Computed values

Q: What does rev-vdW-DF2 give for W$_4$S$_6$TeSe [#6]?
A: The shear modulus (Hill average) is 38.29 GPa, the Young's modulus (Hill average) is 93.26 GPa, the highest zone-centre vibration of the computed cell is 419.0 cm⁻¹, the energy of mixing from W2S3Te and W2S3Se in the R3m structure is -3.340 meV/atom, the Poisson's ratio (Hill average) is 0.218 and the hole mass (harmonic mean over directions) is 0.813 m_e.

Task: estimate the DFT-HSE06 result for Sr$_4$AgAu$_3$Bi$_4$ [#215].
Answer: shear modulus (Hill average) 18.56 GPa, Young's modulus (Hill average) 49.08 GPa, highest zone-centre vibration of the computed cell 133.8 cm⁻¹, energy of mixing from SrAuBi and SrAgBi in the F-43m structure 1.989 meV/atom, Poisson's ratio (Hill average) 0.322 and longitudinal speed of sound in a polycrystal 2.870 km/s

Task: estimate the EAM (force field) result for Co$_8$NiPt$_2$ [#8].
Answer: shear modulus (Hill average) 56.65 GPa, Young's modulus (Hill average) 154.4 GPa, highest zone-centre vibration of the computed cell 290.3 cm⁻¹, energy of mixing from Co8Ni3 and Co8Pt3 in the C2/m structure -4.844 meV/atom, Poisson's ratio (Hill average) 0.363 and longitudinal speed of sound in a polycrystal 4.690 km/s

Q: What does PET-MAD-S 1.6 (machine-learned potential) give for Au$_2$AgZn [#123]?
A: The shear modulus (Hill average) is 21.60 GPa, the Young's modulus (Hill average) is 60.70 GPa, the elastic constant C11 is 119.9 GPa, the elastic constant C12 is 96.94 GPa, the elastic constant C13 is 99.85 GPa and the elastic constant C33 is 123.0 GPa.

Task: estimate the GFN1-xTB (tight binding) result for B$_3$AlNP$_3$ [#38].
Answer: shear modulus (Hill average) 91.95 GPa, Young's modulus (Hill average) 225.9 GPa, Poisson's ratio (Hill average) 0.229, Vickers hardness (empirical estimate) 13.88 GPa, longitudinal speed of sound in a polycrystal 9.616 km/s and transverse speed of sound in a polycrystal 5.704 km/s

Task: estimate the PET-OMAD-S (machine-learned potential) result for NbVInC [P-3m1].
Answer: shear modulus (Hill average) 89.08 GPa, Young's modulus (Hill average) 222.5 GPa, elastic constant C11 259.6 GPa, elastic constant C12 80.05 GPa, elastic constant C13 98.55 GPa and elastic constant C33 257.9 GPa

Task: estimate the MACE-MPA-0 (machine-learned potential) result for LaZnPS [#166].
Answer: shear modulus (Hill average) 22.85 GPa, Young's modulus (Hill average) 61.36 GPa, elastic constant C11 91.39 GPa, elastic constant C12 55.16 GPa, elastic constant C13 50.85 GPa and elastic constant C33 89.09 GPa

Q: What does PET-OMAD-S (machine-learned potential) give for PtCuAg4 [C2/m]?
A: The shear modulus (Hill average) is 42.32 GPa, the Young's modulus (Hill average) is 115.3 GPa, the highest zone-centre vibration of the computed cell is 196.9 cm⁻¹, the energy of mixing from PtCu5 and PtAg5 in the C2/m structure is 61.12 meV/atom, the Poisson's ratio (Hill average) is 0.362 and the longitudinal speed of sound in a polycrystal is 3.979 km/s.